Calculated properties

dimanganese nitride (P6_3/mmc), +2.4% biaxial strain in the (0001) plane by MACE-MPA-0 (machine-learned potential) → cell volume per atom 10 Å³ per atom
CdCo3Ge2 (P6/mmm) by MACE-MPA-0 (machine-learned potential) → GH 68.24 GPa, E_Hill 174.8 GPa, stiffness matrix element C11 228.3 GPa, stiffness matrix element C12 87.09 GPa, stiffness matrix element C13 80.35 GPa, stiffness matrix element C33 245.1 GPa